Formula	Symmetry	Case	Theory	Remark	E_form [eV]
ordered Hf0.5Zr0.5SnS2Se2	P3m1, no. 156	neutral O_i, 36-site supercell, all Δμ = 0 relative to the elemental phases	MACE-MPA-0 (machine-learned potential)	doubtful: it includes the strain energy of another functional's geometry	-1.09
ordered In0.8Ga0.2P	Cm, no. 8	neutral V_In (site 2 of 4), 30-site supercell, all Δμ = 0 relative to the elemental phases	GGA-PBE	doubtful	3.99
ordered Mg0.5Zn0.5O	R3m, no. 160	neutral O_i, 28-site supercell, all Δμ = 0 relative to the elemental phases	PBE+D3(BJ)	doubtful: it includes the strain energy of another functional's geometry	1.53
romarchite (tin monoxide)	-	neutral V_Sn, O-rich case, periodic cell with 32 atoms	MACE-MPA-0 (machine-learned potential)	doubtful: it includes the strain energy of another functional's geometry	-1.24